Within DFT-PBE, Mo₃N₄Ti (P-3m1) (under +2% of biaxial strain in the (0001) plane) is found to have a DOS within ~0.4 eV of E_F of 0.417 states/eV per atom.
Within DFT-PBE, AuO₄Sb (C2/c) is found to have a cell volume per atom of 17.4 Å³/atom.
Within DFT (LDA), Hg2PBr (R3m) is found to have a DOS within ~0.2 eV of E_F of 0.117 states/eV per atom.
AuIn₂Sb₂ (P2/c) was studied in DFT-PBEsol, where its minimum atomic pair distance r_min equals 2.844 Å.
Ti_Nb in ordered Ta₀.₅Nb₀.₅C (P4/mmm) (1 in 8) was studied in rev-vdW-DF2 (remark: doubtful: it includes the strain energy of another functional's geometry), where its ΔE_sub equals -0.84 eV.
A two-dimensional structure of Ge₂InS₅Sb (P3m1) (1 layer) was studied in HSE06@PBE (remark: doubtful), where its E_vac − E_CBM equals 4.56 eV.
Neutral V_In in a sheet of indium monotelluride (36-atom cell) was studied in AM05, where its vacuum work function equals 5.17 eV.
Within DFT-PBE, a (100)-oriented surface of ordered Ga₀.₂Al₀.₈P (I-4m2) (3.9 Å film) is found to have an ionisation energy of 5.96 eV.
Within revPBE, Al₂OsRh (Fm-3m) is found to have a DOS within ~0.2 eV of E_F of 0.304 states/eV per atom and an average electron speed at the Fermi level of 8.285 10⁵ m/s.
Within HSE03, Al₆PSb₅ (Cm) (remark: doubtful: it includes the strain energy of another functional's geometry) is found to have a mixing energy relative to AlP and AlSb in the F-43m structure of 26.77 meV/atom.
Within rigid-ion Morse (force field), the (110) surface of ZrSiO4 (I41/amd) (9.3 Å film) is found to have a surface energy of 2.27 J m-2.
ordered CsMgBr₁.₅I₁.₅ (P-6m2) was studied in DFT-PBEsol, where its single-crystal elastic constant C33 equals 34.82 GPa, its single-crystal elastic constant C44 equals 0.53 GPa and its VRH Poisson's ratio equals 0.366.